Computed values

* hexagonal Mg<sub>3</sub>Hg in P6<sub>3</sub>/mmc, #194, r²SCAN geometry: HSE06 + Boltzmann transport with a constant mean free path (remark: not checked against measurements) transverse orbital magnetoresistance Δρ/ρ at Bλ = 100 T nm (averaged over three axes) 1.8 %, transverse orbital magnetoresistance Δρ/ρ at Bλ = 1000 T nm (averaged over three axes) 57 %, longitudinal Lorentz-force magnetoresistance Δρ/ρ<sub>0</sub> (three-axis mean, B × mean free path = 100 T nm) 0.55 %, longitudinal Lorentz-force magnetoresistance Δρ/ρ<sub>0</sub> (three-axis mean, B × mean free path = 1000 T nm) 11 %
* orthorhombic Cs<sub>2</sub>Cu<sub>5</sub>Se<sub>4</sub> in Cmcm, #63, r²SCAN geometry, a < c < b setting: HSE06 + Boltzmann transport with a constant mean free path (remark: not checked against measurements) transverse orbital magnetoresistance Δρ/ρ at Bλ = 100 T nm (averaged over three axes) 1.8 %, transverse orbital magnetoresistance Δρ/ρ at Bλ = 1000 T nm (averaged over three axes) 57 %, longitudinal Lorentz-force magnetoresistance Δρ/ρ<sub>0</sub> (three-axis mean, B × mean free path = 100 T nm) 0.66 %, longitudinal Lorentz-force magnetoresistance Δρ/ρ<sub>0</sub> (three-axis mean, B × mean free path = 1000 T nm) 5.1 %
* cubic W<sub>3</sub>Ni<sub>2</sub>N in P4<sub>1</sub>32, #213, r²SCAN geometry: HSE06 + Boltzmann transport with a constant mean free path (remark: not checked against measurements) transverse orbital magnetoresistance Δρ/ρ at Bλ = 100 T nm (averaged over three axes) 2.3 %, transverse orbital magnetoresistance Δρ/ρ at Bλ = 1000 T nm (averaged over three axes) 76 %, longitudinal Lorentz-force magnetoresistance Δρ/ρ<sub>0</sub> (three-axis mean, B × mean free path = 100 T nm) 1.8 %, longitudinal Lorentz-force magnetoresistance Δρ/ρ<sub>0</sub> (three-axis mean, B × mean free path = 1000 T nm) 30 %
* hexagonal LaPdSb in P6<sub>3</sub>/mmc, #194, r²SCAN geometry: LAK + Boltzmann transport with a constant mean free path (remark: not checked against measurements; without dispersion, so weakly bound layers or chains may lie too far apart) transverse orbital magnetoresistance Δρ/ρ at Bλ = 100 T nm (averaged over three axes) 2.3 %, transverse orbital magnetoresistance Δρ/ρ at Bλ = 1000 T nm (averaged over three axes) 100 %, longitudinal Lorentz-force magnetoresistance Δρ/ρ<sub>0</sub> (three-axis mean, B × mean free path = 100 T nm) 0.47 %, longitudinal Lorentz-force magnetoresistance Δρ/ρ<sub>0</sub> (three-axis mean, B × mean free path = 1000 T nm) 7.7 %
* D03 LaMg<sub>3</sub>, r²SCAN geometry: PBEsol + Boltzmann transport with a constant mean free path (remark: not checked against measurements) transverse orbital magnetoresistance Δρ/ρ at Bλ = 100 T nm (averaged over three axes) 0.50 %, transverse orbital magnetoresistance Δρ/ρ at Bλ = 1000 T nm (averaged over three axes) 23 %, longitudinal Lorentz-force magnetoresistance Δρ/ρ<sub>0</sub> (three-axis mean, B × mean free path = 100 T nm) 0.53 %, longitudinal Lorentz-force magnetoresistance Δρ/ρ<sub>0</sub> (three-axis mean, B × mean free path = 1000 T nm) 25 %
* Heusler LiPd<sub>2</sub>Ge, r²SCAN geometry: PBEsol + Boltzmann transport with a constant mean free path (remark: not checked against measurements; the lattice has imaginary phonons at 295 K in one or more functionals) transverse orbital magnetoresistance Δρ/ρ at Bλ = 100 T nm (averaged over three axes) 0.52 %, transverse orbital magnetoresistance Δρ/ρ at Bλ = 1000 T nm (averaged over three axes) 19 %, longitudinal Lorentz-force magnetoresistance Δρ/ρ<sub>0</sub> (three-axis mean, B × mean free path = 100 T nm) 0.099 %, longitudinal Lorentz-force magnetoresistance Δρ/ρ<sub>0</sub> (three-axis mean, B × mean free path = 1000 T nm) 3.6 %
* orthorhombic CaAu in Cmcm, #63, r²SCAN geometry, a < c < b setting: PBEsol + Boltzmann transport with a constant mean free path (remark: not checked against measurements) transverse orbital magnetoresistance Δρ/ρ at Bλ = 100 T nm (averaged over three axes) 1.1 %, transverse orbital magnetoresistance Δρ/ρ at Bλ = 1000 T nm (averaged over three axes) 35 %, longitudinal Lorentz-force magnetoresistance Δρ/ρ<sub>0</sub> (three-axis mean, B × mean free path = 100 T nm) 0.47 %, longitudinal Lorentz-force magnetoresistance Δρ/ρ<sub>0</sub> (three-axis mean, B × mean free path = 1000 T nm) 14 %
* LaRu2Si2 in I4/mmm, r2SCAN structure: PBEsol + Boltzmann transport with a constant mean free path (remark: not checked against measurements) transverse orbital magnetoresistance Δρ/ρ at Bλ = 100 T nm (averaged over three axes) 0.59 %, transverse orbital magnetoresistance Δρ/ρ at Bλ = 1000 T nm (averaged over three axes) 20 %, longitudinal Lorentz-force magnetoresistance Δρ/ρ<sub>0</sub> (three-axis mean, B × mean free path = 100 T nm) 0.24 %, longitudinal Lorentz-force magnetoresistance Δρ/ρ<sub>0</sub> (three-axis mean, B × mean free path = 1000 T nm) 4.3 %
* hexagonal La<sub>3</sub>MgBi<sub>5</sub> in P6<sub>3</sub>/mcm, #193, r²SCAN geometry: LAK + Boltzmann transport with a constant mean free path (remark: not checked against measurements; without dispersion, so weakly bound layers or chains may lie too far apart) transverse orbital magnetoresistance Δρ/ρ at Bλ = 100 T nm (averaged over three axes) 6.5 %, transverse orbital magnetoresistance Δρ/ρ at Bλ = 1000 T nm (averaged over three axes) 97 %, longitudinal Lorentz-force magnetoresistance Δρ/ρ<sub>0</sub> (three-axis mean, B × mean free path = 100 T nm) 2.7 %, longitudinal Lorentz-force magnetoresistance Δρ/ρ<sub>0</sub> (three-axis mean, B × mean free path = 1000 T nm) 28 %
* CaF2-type CoSi<sub>2</sub>, r²SCAN geometry: LAK + Boltzmann transport with a constant mean free path (remark: not checked against measurements) transverse orbital magnetoresistance Δρ/ρ at Bλ = 100 T nm (averaged over three axes) 0.16 %, transverse orbital magnetoresistance Δρ/ρ at Bλ = 1000 T nm (averaged over three axes) 6.2 %, longitudinal Lorentz-force magnetoresistance Δρ/ρ<sub>0</sub> (three-axis mean, B × mean free path = 100 T nm) 0.12 %, longitudinal Lorentz-force magnetoresistance Δρ/ρ<sub>0</sub> (three-axis mean, B × mean free path = 1000 T nm) 4.8 %
* Ti2InC in P63/mmc, r2SCAN structure: r2SCAN + SOC + Boltzmann transport with a constant mean free path (remark: not checked against measurements) transverse orbital magnetoresistance Δρ/ρ at Bλ = 100 T nm (averaged over three axes) 1.6 %, transverse orbital magnetoresistance Δρ/ρ at Bλ = 1000 T nm (averaged over three axes) 54 %, longitudinal Lorentz-force magnetoresistance Δρ/ρ<sub>0</sub> (three-axis mean, B × mean free path = 100 T nm) 0.10 %, longitudinal Lorentz-force magnetoresistance Δρ/ρ<sub>0</sub> (three-axis mean, B × mean free path = 1000 T nm) 1.9 %
* ScCo2Si2 in I4/mmm, r2SCAN structure: HSE06 + Boltzmann transport with a constant mean free path (remark: not checked against measurements) transverse orbital magnetoresistance Δρ/ρ at Bλ = 100 T nm (averaged over three axes) 0.25 %, transverse orbital magnetoresistance Δρ/ρ at Bλ = 1000 T nm (averaged over three axes) 11 %, longitudinal Lorentz-force magnetoresistance Δρ/ρ<sub>0</sub> (three-axis mean, B × mean free path = 100 T nm) 0.14 %, longitudinal Lorentz-force magnetoresistance Δρ/ρ<sub>0</sub> (three-axis mean, B × mean free path = 1000 T nm) 8.8 %
* rock salt YBi, r²SCAN geometry: LAK + Boltzmann transport with a constant mean free path (remark: not checked against measurements; without dispersion, so weakly bound layers or chains may lie too far apart) transverse orbital magnetoresistance Δρ/ρ at Bλ = 100 T nm (averaged over three axes) 1.6 %, transverse orbital magnetoresistance Δρ/ρ at Bλ = 1000 T nm (averaged over three axes) 89 %, longitudinal Lorentz-force magnetoresistance Δρ/ρ<sub>0</sub> (three-axis mean, B × mean free path = 100 T nm) 0.10 %, longitudinal Lorentz-force magnetoresistance Δρ/ρ<sub>0</sub> (three-axis mean, B × mean free path = 1000 T nm) 1.7 %
* Ca3Ag2Al7 in R-3m, r2SCAN structure: HSE06 + Boltzmann transport with a constant mean free path (remark: not checked against measurements) transverse orbital magnetoresistance Δρ/ρ at Bλ = 100 T nm (averaged over three axes) 2.9 %, transverse orbital magnetoresistance Δρ/ρ at Bλ = 1000 T nm (averaged over three axes) 57 %, longitudinal Lorentz-force magnetoresistance Δρ/ρ<sub>0</sub> (three-axis mean, B × mean free path = 100 T nm) 1.2 %, longitudinal Lorentz-force magnetoresistance Δρ/ρ<sub>0</sub> (three-axis mean, B × mean free path = 1000 T nm) 20 %
* rhombohedral ZrCo<sub>3</sub>B<sub>2</sub> in R-3m, #166, r²SCAN geometry: PBEsol + Boltzmann transport with a constant mean free path (remark: not checked against measurements) transverse orbital magnetoresistance Δρ/ρ at Bλ = 100 T nm (averaged over three axes) 1.7 %, transverse orbital magnetoresistance Δρ/ρ at Bλ = 1000 T nm (averaged over three axes) 34 %, longitudinal Lorentz-force magnetoresistance Δρ/ρ<sub>0</sub> (three-axis mean, B × mean free path = 100 T nm) 0.79 %, longitudinal Lorentz-force magnetoresistance Δρ/ρ<sub>0</sub> (three-axis mean, B × mean free path = 1000 T nm) 12 %
* ThCr2Si2-type YIr<sub>2</sub>Si<sub>2</sub>, r²SCAN geometry: r2SCAN + SOC + Boltzmann transport with a constant mean free path (remark: not checked against measurements) transverse orbital magnetoresistance Δρ/ρ at Bλ = 100 T nm (averaged over three axes) 0.45 %, transverse orbital magnetoresistance Δρ/ρ at Bλ = 1000 T nm (averaged over three axes) 17 %, longitudinal Lorentz-force magnetoresistance Δρ/ρ<sub>0</sub> (three-axis mean, B × mean free path = 100 T nm) 0.28 %, longitudinal Lorentz-force magnetoresistance Δρ/ρ<sub>0</sub> (three-axis mean, B × mean free path = 1000 T nm) 11 %